Calculated properties

Compound & Symmetry & System & Method & Remark & Result \\
\hline
ZnAlAsS & R3m & +3% (10-10) biaxial strain & DFT (r2SCAN) & - & calculated lowest direct bandgap 1.413 eV \\
Ti4PtZn & Cmmm & - & DFT-PBEsol & without LO-TO splitting & highest-frequency Γ mode without LO–TO splitting 314 1/cm \\
Cu3VSe3Te & R3m & - & hybrid DFT (HSE06) & - & calculated energy band gap 1.56 eV \\
W2Ag2CuAl3 & P4mm & - & hybrid DFT (HSE06) & - & E_form 0.32 eV/atom \\
Mn2InB2 & Cmmm & - & hybrid DFT (HSE06) & - & V/N 10.2 Å3/atom \\
In4BP2Sb3 & R3m & - & DFT-PBEsol & - & bulk modulus K 54 GPa \\
FrAsN2 & Fd-3m & - & PET-MAD-S 1.6 (machine-learned potential) & - & E_form 0.18 eV/atom \\
TaMo8 & I4/mmm & +2.25% shear strain between [001] and [100] & hybrid DFT (HSE06) & - & DOS within ~0.2 eV of EF 0.392 states/eV per atom; elastic strain energy 2.345 meV atom⁻¹; shear stress τ 2.307 GPa \\